{"compound": "Mg2PtGaO6", "space_group": "R3, No. 146", "system": "neutral Ga_Pt, 40-atom supercell", "method": "DFT-PBEsol", "remark": "doubtful: the average over energy may be far from the value at the Fermi level itself, and can even change the other way", "near-Fermi-level density of states (DOS, window half-width ≈ 0.4 eV) [states/eV per atom]": 0.450}
{"compound": "Sr3Pd2As3(001) surface", "space_group": "Cmcm, No. 63", "system": "7.9 Å thick film", "method": "DFT-HSE06", "near-Fermi-level density of states (DOS, window half-width ≈ 0.2 eV) [states/eV per atom]": 0.418}
{"compound": "Sc2ZrO", "space_group": "P63/mmc", "system": "(11-20) surface, 7.9 Å film", "method": "DFT-r2SCAN", "near-Fermi-level density of states (DOS, window half-width ≈ 0.2 eV) [states/eV per atom]": 0.959}
{"compound": "ZrV2O7 (zirconium pyrovanadate)", "space_group": "Pa-3, No. 205", "experimental value": "optical gap = 2.05 eV (ceramic, 298 K, UV-vis absorption)", "method": "optB88-vdW", "calculated widest DOS gap near the Fermi level EF [eV]": 2.604, "calculated highest occupied to lowest unoccupied eigenvalue gap [eV]": 2.604}
{"compound": "AgCd2GaSe4", "space_group": "Cm", "system": "(010) surface, 10.4 Å film", "method": "DFT-r2SCAN", "E_surf [J m⁻²]": 0.3}
{"compound": "Ti4WCo3", "space_group": "P4/mmm, No. 123", "system": "Zr_Ti (next to 4 Co, 6 Ti and 4 W), 1 of 16 replaced", "method": "DFT-r2SCAN", "unit cell dimension a [Å]": 3.048, "length of lattice vector c [Å]": 11.94, "average bond length at the dopant site (14 nearest neighbors) [Å]": 2.878, "relative variation of the volume per atom [%]": 1.386}
{"compound": "Ta6Ag3Au", "space_group": "Amm2, No. 38", "method": "SevenNet-l3i5 (machine-learned potential)", "heat of formation [eV per atom]": 0.0}
{"compound": "VAu(010) surface", "space_group": "P21/m, No. 11", "system": "4.1 Å thick film", "method": "PBEsol+D3(BJ)-ATM", "near-Fermi-level density of states (DOS, window half-width ≈ 0.2 eV) [states/eV per atom]": 0.531}
{"compound": "MgSc2Fe(110) surface", "space_group": "P4/mmm, No. 123", "system": "8.8 Å thick film", "method": "DFT-PBEsol", "near-Fermi-level density of states (DOS, window half-width ≈ 0.2 eV) [states/eV per atom]": 1.133}
{"compound": "TaMoN2(11-20) surface", "space_group": "P-6m2, No. 187", "system": "7.2 Å thick film", "method": "DFT-PBEsol", "near-Fermi-level density of states (DOS, window half-width ≈ 0.2 eV) [states/eV per atom]": 0.556}
{"compound": "YBiO2I2", "space_group": "P4mm, No. 99", "system": "neutral V_I (next to 1 Bi, 8 I, 4 O and 4 Y), 24-site supercell, all Δμ = 0 relative to the elemental phases", "method": "MACE-MPA-0+D3(BJ) (machine-learned potential)", "energy of formation [eV]": 3.0}
{"compound": "Ru2OsP12", "space_group": "P1, No. 1", "method": "B3LYP", "remark": "doubtful: it includes the strain energy of another functional's geometry", "excess enthalpy over a mechanical mixture of P-1 OsP4 and P-1 RuP4 [meV atom⁻¹]": 0.659}
{"compound": "ordered ZnTe0.2S0.4Se0.4", "space_group": "P1, No. 1", "method": "PET-MAD-S 1.6 (machine-learned potential)", "volume [Å³ per atom]": 22}
{"compound": "TiAuAl(100) surface", "space_group": "I4mm, No. 107", "system": "8.8 Å thick film", "method": "DFT-r2SCAN", "near-Fermi-level density of states (DOS, window half-width ≈ 0.2 eV) [states/eV per atom]": 0.709}
{"compound": "beta-tellurium(I) iodide", "method": "HISS", "conduction-band effective mass [m_e]": 0.33}
{"compound": "NiCu2Sn4", "space_group": "R-3m", "method": "DFT-HSE06", "near-Fermi-level density of states (DOS, window half-width ≈ 0.4 eV) [states/eV per atom]": 0.320}
{"compound": "ScCu3Ga2", "space_group": "P63/mmc, No. 194", "system": "Hf_Sc, 1 of 6 replaced", "method": "DFT-r2SCAN", "unit cell dimension a [Å]": 4.135, "length of lattice vector c [Å]": 11.65, "average bond length at the dopant site (14 nearest neighbors) [Å]": 2.883, "relative variation of the volume per atom [%]": -0.274}
{"compound": "CuSiO3", "space_group": "Pmma", "system": "Mo substituting for Si, 1 in 8", "method": "SCAN+rVV10", "remark": "not the ground state", "net magnetic moment of the simulation cell (spin only) [μ_B]": 8, "maximum site-projected spin moment [μ_B]": 0.716}
{"compound": "PdCo3SiGe3(010) surface", "space_group": "Cm, No. 8", "system": "3.6 Å thick film", "method": "DFT-r2SCAN", "near-Fermi-level density of states (DOS, window half-width ≈ 0.2 eV) [states/eV per atom]": 0.548}
{"compound": "BaAu2GaSi", "space_group": "P4/nmm", "system": "neutral Si vacancy, 30-atom cell, from the pure elements", "method": "DFT-HSE06", "remark": "doubtful: it includes the strain energy of another functional's geometry", "energy of formation [eV]": 0.2}
{"compound": "NbRhCuIn(110) surface", "space_group": "F-43m, No. 216", "system": "4.4 Å thick film", "method": "vdW-DF3-opt2", "remark": "doubtful: it includes the strain energy of another functional's geometry", "E_surf [J m⁻²]": 1.7}
{"compound": "Th2NSbO", "system": "thin film exposing the (100) face, about 10 Å thick, with hafnium in place of the outermost thorium", "method": "HISS", "calculated bandgap [eV]": 0.0}
{"compound": "SrScCuTe3", "space_group": "Cmcm, No. 63", "method": "DFT-PBEsol", "wavenumber of the lowest-lying optical phonon at the Brillouin zone centre (negative if imaginary) [cm⁻¹]": 38.98}
{"compound": "Ba4Sr3MgSi4", "space_group": "Pm, No. 6", "method": "LAK", "orientationally averaged effective hole mass (harmonic average) [m_e]": 1.214}